Calculated properties

ilmenite NiTiO3 (space group R-3); DFT (r2SCAN); area-weighted mean surface energy from the Wulff construction 1.23 J m-2; Wulff shape flatness 1.42; elongation of the equilibrium morphology 1; sphericity of the Wulff shape 0.92; nanoparticle formation energy (size 5 nm) -2.376 eV per atom
AlCo3Si3 (space group #230); DFT (r2SCAN); density 5.99 g/cm^3; cohesive energy per atom 4.97 eV per atom; DOS at the Fermi level 0.333 per eV per atom
Ta8N13 (space group #38); DFT (r2SCAN); bulk modulus B 250 GPa
Mo3N4 (space group #176); DFT (r2SCAN); total magnetic moment per atom 0.00 μB per atom
NbTi5ScN7 (space group #166); DFT (PBEsol); bulk modulus B 294 GPa
Mg2PtAl (space group P63/mmc); DFT (r2SCAN); calculated electronic band gap 0.00 eV
TcNi4Mg14LiO20 (space group #10); r2SCAN+U; G 124 GPa; elastic modulus (E) 300 GPa
Al30MnGeO48 (space group #1); DFT (r2SCAN); formation energy per atom -3.11 eV per atom
HfGdKO4 (space group #57); DFT (r2SCAN); calculated electronic band gap 4.45 eV
BaZr12Al2Ge (space group Cmcm); DFT (r2SCAN); total magnetic moment per atom 0.00 μB per atom
GaBeAsTe (space group #160); r2SCAN+rVV10; hydrogenic donor ionization energy ED 12.3 meV; aB* of a hydrogen-like donor 53.6 Å; static permittivity εs in the screened Coulomb potential of a point charge 10.9
RhCuGa2 (space group Cmme); r2SCAN+rVV10; density 9.57 g/cm^3; energy above the convex hull of competing phases -24 meV/atom; cohesive energy per atom 4.49 eV per atom; DOS at the Fermi level 0.11 per eV per atom
Co4La3Si4Cl (space group #119); DFT (r2SCAN); bulk modulus B 88 GPa
ordered In0.5Ga0.5S (space group #11); DFT (r2SCAN); atomic volume 24.9 Å³/atom
Li7Ge2B3O12 (space group P-4); B3LYP; atomic volume 8.8 Å³/atom
Ba2Sc2O5 (space group Cmmm), (111) surface; DFT (r2SCAN); E_surf 0.92 J m-2
Bi4LaCs5Te10 (space group #63); r2SCAN+rVV10; calculated electronic band gap 1.62 eV
hexagonal C40 TiSi2; DFT (r2SCAN); density 4.12 g/cm^3; energy above the convex hull of competing phases 38 meV/atom; cohesive energy per atom 5.18 eV per atom; DOS at the Fermi level 0.39 per eV per atom [observed: TiSi2 (C54, Fddd): density = 4.04 g/cm³]
Sn2Sc8BaTe8 (space group #10); DFT (r2SCAN); bulk modulus B 47 GPa
Zr3O3N2 (space group Cmcm), neutral O vacancy, O-rich; DFT (r2SCAN); ΔEf 6.48 eV
NiCu2Si (space group #129); DFT (r2SCAN); density 7.92 g/cm^3; energy above the convex hull of competing phases 61 meV/atom; cohesive energy per atom 4.47 eV per atom; DOS at the Fermi level 0.40 per eV per atom
Ir2Si (space group #10), (20-1) face; DFT (r2SCAN); E_surf 1.79 J m-2
GaRhMg2 (space group #225); DFT (r2SCAN); formation energy per atom -0.33 eV per atom
PbPt (space group #194), (10-10) face; DFT (r2SCAN) (remark: on (10−10), with the saddle 0.02 eV below the gas); r2SCAN activation energy for H2S dissociation from the gas phase 0.00 eV